[harmonic transition-state theory on rev-vdW-DF2] the reaction HCHO* → CH2* + O* on Ru(0001) precovered with 2.9 PF3 per nm², 1.02 nm² cell (remark: this method missed its lab check on clean surfaces' barriers): log10 of the forward rate constant in s⁻¹ at 200 °C = 4.6, log10 of the forward rate constant in s⁻¹ at 300 °C = 6.1, log10 of the forward rate constant in s⁻¹ at 400 °C = 7.2, log10 of the reverse rate constant in s⁻¹ at 300 °C, per site at unit coverages = -3.8
[harmonic transition-state theory on rev-vdW-DF2] Rh(cyclo-CCHCHCHCH)(C2H4)2* → Rh(C2H4)2* + cyclo-CCHCHCHCH* on Rh(111) (remark: this method missed its lab check on barriers; an adsorbate's ring lies on the surface, and has nearly left its metal; the saddle has no imaginary mode on a rigid slab): log10 of the forward rate constant in s⁻¹ at 200 °C = 7.2, log10 of the forward rate constant in s⁻¹ at 300 °C = 8.2, log10 of the forward rate constant in s⁻¹ at 400 °C = 8.9
[harmonic transition-state theory on rev-vdW-DF2] reaction Al(CH3CH(CH2)CH3)2(dmap)* → Al(CH3CH(CH2)CH3)2* + dmap* on Al/Cu-terminated η2-CuAl(001) (axes b < c < a), dmap: 1-dimethylamino-2-propoxide (remark: this method missed its lab check on barriers; the barrier may be far too high, as the path may not begin at the reactant's lowest pose): log10 of the forward rate constant in s⁻¹ at 200 °C = -0.9, log10 of the forward rate constant in s⁻¹ at 300 °C = 1.8, log10 of the forward rate constant in s⁻¹ at 400 °C = 3.6, log10 of the reverse rate constant in s⁻¹ at 300 °C, per site at unit coverages = 4.1, log₁₀ of the surface reaction probability per collision from the gas phase at 300 °C = 0.0
[harmonic transition-state theory on optB88-vdW//rev-vdW-DF2] Al(N(CH3)2)3* → Al(N(CH3)2)2* + N(CH3)2* on the Al-terminated (100) surface of RuAl with 22.3 Ru/nm² preadsorbed, surface cell area 1.61 nm² (remark: the same calculation in rev-vdW-DF2 missed its lab check on clean surfaces' barriers; the program warned about an electronic state; the search may have missed a lower arrangement of the layer; may be too fast, as any rise to the separated fragments isn't counted): log10 of the forward rate constant in s⁻¹ at 200 °C = 5.5, log10 of the forward rate constant in s⁻¹ at 300 °C = 6.9, log10 of the forward rate constant in s⁻¹ at 400 °C = 7.8, log₁₀ of the surface reaction probability per collision from the gas phase at 300 °C = 0.0
[harmonic transition-state theory on rev-vdW-DF2] the reaction SiH2I2* → SiH2I* + I* on Si-terminated tetragonal MoSi2(112) precovered with 5.6 I per nm², 1.24 nm² cell (remark: this method missed its lab check on clean surfaces' barriers; the surface itself rearranges; the barrier may be far too high, as the path may not begin at the reactant's lowest pose; the layer rearranges into a higher form than its reference, and a lower one may exist; the search may have missed a lower arrangement of the layer): log10 of the forward rate constant in s⁻¹ at 200 °C = -0.7, log10 of the forward rate constant in s⁻¹ at 300 °C = 1.5, log10 of the forward rate constant in s⁻¹ at 400 °C = 3.1
[harmonic transition-state theory on optB88-vdW//rev-vdW-DF2] elementary step SiH2N(CH3)2* → N(CH3)2* + SiH2* over (Ni,Si)-terminated NiSi(010) indexed with b < a < c (remark: the same calculation in rev-vdW-DF2 missed its lab check on barriers): log10 of the forward rate constant in s⁻¹ at 200 °C = 11.3, log10 of the forward rate constant in s⁻¹ at 300 °C = 11.6, log10 of the forward rate constant in s⁻¹ at 400 °C = 11.9, log10 of the reverse rate constant in s⁻¹ at 300 °C, per site at unit coverages = 9.8
[harmonic transition-state theory on optB88-vdW//rev-vdW-DF2] elementary step Al(CH3)3* → Al(CH3)2* + CH3* over the Al/Rh termination of RhAl(110) after deposition of 15.8 Al atoms per nm², surface cell area 1.01 nm² (remark: the same calculation in rev-vdW-DF2 missed its lab check on clean surfaces' barriers; the surface itself rearranges): log10 of the forward rate constant in s⁻¹ at 200 °C = 12.0, log10 of the forward rate constant in s⁻¹ at 300 °C = 12.2, log10 of the forward rate constant in s⁻¹ at 400 °C = 12.3, log10 of the reverse rate constant in s⁻¹ at 300 °C, per site at unit coverages = 9.9, log₁₀ of the surface reaction probability per collision from the gas phase at 300 °C = 0.0
[harmonic transition-state theory on rev-vdW-DF2] reaction Ir(hfac)(CO)2* → Ir(hfac)(CO)* + CO* on Ir(211) precovered with 5.5 CH3 per nm², 1.82 nm² cell, hfac: hexafluoroacetylacetonate (remark: this method missed its lab check on clean surfaces' barriers; the saddle has no imaginary mode on a rigid slab; may be too fast, as any rise to the separated fragments isn't counted): log10 of the forward rate constant in s⁻¹ at 200 °C = 12.5, log10 of the forward rate constant in s⁻¹ at 300 °C = 12.5, log10 of the forward rate constant in s⁻¹ at 400 °C = 12.5, common logarithm of the reaction probability per surface collision from the gas phase at 300 °C, layer blocking not included = 0.0
[harmonic transition-state theory on rev-vdW-DF2] the reaction CH3N(CH2)CH2* → CH3N(CH)CH2* + H* on Al-terminated Ni2Al3(10-11) (remark: this method missed its lab check on barriers): log10 of the forward rate constant in s⁻¹ at 200 °C = 2.1, log10 of the forward rate constant in s⁻¹ at 300 °C = 4.2, log10 of the forward rate constant in s⁻¹ at 400 °C = 5.7, log10 of the reverse rate constant in s⁻¹ at 300 °C, per site at unit coverages = 5.4
[harmonic transition-state theory on r2SCAN+rVV10//rev-vdW-DF2] surface reaction CH3CH2CH* → CH3CH2C* + H* over θ-CuAl2(101) (Al/Cu termination) (remark: the same calculation in rev-vdW-DF2 missed its lab check on barriers): log10 of the forward rate constant in s⁻¹ at 200 °C = 2.3, log10 of the forward rate constant in s⁻¹ at 300 °C = 4.1, log10 of the forward rate constant in s⁻¹ at 400 °C = 5.5, log10 of the reverse rate constant in s⁻¹ at 300 °C, per site at unit coverages = 6.3
[harmonic transition-state theory on optB88-vdW//rev-vdW-DF2] bond-breaking step that turns adsorbed Hf(NH2)Br3 into adsorbed Hf(NH)Br3 plus hydrogen adatom on Hf/N-terminated HfN(100) (remark: the same calculation in rev-vdW-DF2 missed its lab check on barriers): log10 of the forward rate constant in s⁻¹ at 200 °C = 0.3, log10 of the forward rate constant in s⁻¹ at 300 °C = 2.5, log10 of the forward rate constant in s⁻¹ at 400 °C = 4.1, log10 of the reverse rate constant in s⁻¹ at 300 °C, per site at unit coverages = -2.7
[harmonic transition-state theory on RPBE//rev-vdW-DF2] reaction SiH3N(CH3)2* → SiH2N(CH3)2* + H* on Co/Si-terminated CoSi(100) precovered with 1.9 (Cp) per nm², surface cell area 1.56 nm² (remark: it may split as it lands; may be too fast, as any rise to the separated fragments isn't counted): log10 of the forward rate constant in s⁻¹ at 200 °C = 13.0, log10 of the forward rate constant in s⁻¹ at 300 °C = 13.0, log10 of the forward rate constant in s⁻¹ at 400 °C = 13.1
[harmonic transition-state theory on r2SCAN+rVV10//rev-vdW-DF2] the reaction SiH2I2* → SiH2I* + I* on Si-terminated MnP-type RhSi(011) (axes b < a < c) precovered with 4.4 PF3 per nm², 1.58 nm² cell (remark: the same calculation in rev-vdW-DF2 missed its lab check on clean surfaces' barriers): log10 of the forward rate constant in s⁻¹ at 200 °C = 0.3, log10 of the forward rate constant in s⁻¹ at 300 °C = 2.3, log10 of the forward rate constant in s⁻¹ at 400 °C = 3.8, log10 of the reverse rate constant in s⁻¹ at 300 °C, per site at unit coverages = -2.6, common logarithm of the reaction probability per surface collision from the gas phase at 300 °C, layer blocking not included = -11.3
[harmonic transition-state theory on r2SCAN+rVV10//rev-vdW-DF2] the reaction HI* → H* + I* on Mo(110) precovered with 1.8 CH2CHCHCH2 per nm², 1.12 nm² cell (remark: the same calculation in rev-vdW-DF2 missed its lab check on clean surfaces' barriers; the layer has a lower arrangement that the search missed; the saddle is mainly another motion than the bond's breaking): log10 of the forward rate constant in s⁻¹ at 200 °C = 10.9, log10 of the forward rate constant in s⁻¹ at 300 °C = 11.1, log10 of the forward rate constant in s⁻¹ at 400 °C = 11.3, log10 of the reverse rate constant in s⁻¹ at 300 °C, per site at unit coverages = -14.1
[harmonic transition-state theory on RPBE//rev-vdW-DF2] SiFI(ads) → SiI(ads) + F(ads) on HfSi(210) (Si termination, b < c < a setting): log10 of the forward rate constant in s⁻¹ at 200 °C = 8.2, log10 of the forward rate constant in s⁻¹ at 300 °C = 9.0, log10 of the forward rate constant in s⁻¹ at 400 °C = 9.6, log10 of the reverse rate constant in s⁻¹ at 300 °C, per site at unit coverages = 6.4
[harmonic transition-state theory on RPBE//rev-vdW-DF2] CH3C(CH2)OH* → CH3C(CH)OH* + H* on Pt(111): log10 of the forward rate constant in s⁻¹ at 200 °C = 5.4, log10 of the forward rate constant in s⁻¹ at 300 °C = 6.7, log10 of the forward rate constant in s⁻¹ at 400 °C = 7.6, log10 of the reverse rate constant in s⁻¹ at 300 °C, per site at unit coverages = 6.3, log₁₀ of the surface reaction probability per collision from the gas phase at 300 °C = -8.3
[harmonic transition-state theory on RPBE//rev-vdW-DF2] Ni(CH2CHCH2)2* → Ni(CH2CHCH2)(CH2CHCH)* + H* on the Ni-terminated (100) surface of δ-Ni2Si (b < a < c setting) with 6.7 CH3/nm² preadsorbed, surface cell area 1.05 nm² (remark: the surface itself rearranges; the layer rearranges into a higher form than its reference, and a lower one may exist; getting through the layer probably has a higher barrier; may be too fast, as any rise to the separated fragments isn't counted; the reactant is unbound in this method, so this means little): log10 of the forward rate constant in s⁻¹ at 200 °C = -11.2, log10 of the forward rate constant in s⁻¹ at 300 °C = -7.2, log10 of the forward rate constant in s⁻¹ at 400 °C = -4.4
[harmonic transition-state theory on optB88-vdW//rev-vdW-DF2] reaction Al(N(CH3)2)3* → Al(N(CH3)2)2* + N(CH3)2* on Al/Ni-terminated NiAl(110) precovered with 1.2 iPr-dad per nm², 1.64 nm² cell, iPr-dad: 1,4-diisopropyl-1,4-diazabutadiene (remark: the same calculation in rev-vdW-DF2 missed its lab check on clean surfaces' barriers; may be too fast, as any rise to the separated fragments isn't counted): log10 of the forward rate constant in s⁻¹ at 200 °C = 3.0, log10 of the forward rate constant in s⁻¹ at 300 °C = 4.8, log10 of the forward rate constant in s⁻¹ at 400 °C = 6.0
[harmonic transition-state theory on rev-vdW-DF2] the reaction IrF6* → IrF5* + F* on Al/Ir-terminated IrAl(110) precovered with 6.8 CH3 per nm², 1.02 nm² cell (remark: this method missed its lab check on clean surfaces' barriers; an adsorbed state may be short-lived; the saddle has no imaginary mode on a rigid slab; may be too fast, as any rise to the separated fragments isn't counted): log10 of the forward rate constant in s⁻¹ at 200 °C = 12.6, log10 of the forward rate constant in s⁻¹ at 300 °C = 12.7, log10 of the forward rate constant in s⁻¹ at 400 °C = 12.7
[harmonic transition-state theory on RPBE//rev-vdW-DF2] reaction Ti(N(CH3)2)3(Cp)* → Ti(N(CH3)2)3* + (Cp)* on Si-terminated C54-TiSi2(111) precovered with 2.8 (Cp) per nm², surface cell area 1.82 nm² (remark: may be too fast, as any rise to the separated fragments isn't counted; the reactant is unbound in this method, so this means little): log10 of the forward rate constant in s⁻¹ at 200 °C = -32.0, log10 of the forward rate constant in s⁻¹ at 300 °C = -24.5, log10 of the forward rate constant in s⁻¹ at 400 °C = -19.2
[harmonic transition-state theory on optB88-vdW//rev-vdW-DF2] reaction AlH3(N(CH3)3)* → AlH2(N(CH3)3)* + H* on Al-terminated Al3Ta(110) precovered with 17.9 Ta per nm², surface cell area 1.4 nm² (remark: the same calculation in rev-vdW-DF2 missed its lab check on clean surfaces' barriers; a bond is so stretched that an adsorbate may be little more than its pieces; an adsorbed state may be short-lived; it may split as it lands; no saddle, as the path falls straight to the products; may be too fast, as any rise to the separated fragments isn't counted): log10 of the forward rate constant in s⁻¹ at 200 °C = 11.7, log10 of the forward rate constant in s⁻¹ at 300 °C = 11.9, log10 of the forward rate constant in s⁻¹ at 400 °C = 12.1